DFT results

crystal & space group & method & result \\
\hline
AlBS$_{3}$ & P-31m & r2SCAN+D4 & theoretical density 2.52 g/cm3; energy relative to competing phases 79 meV per atom \\
HgTlBr$_{3}$ & Pnma & r2SCAN+rVV10 & theoretical density 7.00 g/cm3; energy relative to competing phases -6 meV per atom; cohesion energy 2.23 eV/atom \\
Au$_{2}$Mg$_{2}$Ba$_{3}$Te$_{2}$ & R-3m & r2SCAN+rVV10 & theoretical density 5.95 g/cm3; energy relative to competing phases 107 meV per atom; cohesion energy 3.72 eV/atom; electronic density of states at the Fermi level N(E$_{F}$) 0.11 per eV per atom \\
PbSnF2 & P63/mmc & r2SCAN+rVV10 & theoretical density 6.02 g/cm3; energy relative to competing phases 385 meV per atom; cohesion energy 3.64 eV/atom; electronic density of states at the Fermi level N(E$_{F}$) 0.04 per eV per atom \\
Rb4AgSnBi2 & Pma2 & r2SCAN+rVV10 & theoretical density 5.07 g/cm3; energy relative to competing phases 51 meV per atom; cohesion energy 2.25 eV/atom; electronic density of states at the Fermi level N(E$_{F}$) 0.07 per eV per atom \\
PbHf & Fm-3m & r2SCAN+rVV10 & theoretical density 12.72 g/cm3; cohesion energy 4.84 eV/atom; electronic density of states at the Fermi level N(E$_{F}$) 0.237 per eV per atom \\
SnNa$_{2}$SeCl$_{2}$ & P4/nmm & r2SCAN+rVV10 & theoretical density 3.53 g/cm3; cohesion energy 3.37 eV/atom \\
CsSiPTe & I-4 & r2SCAN+rVV10 & theoretical density 3.51 g/cm3; energy relative to competing phases 118 meV per atom; cohesion energy 3.46 eV/atom \\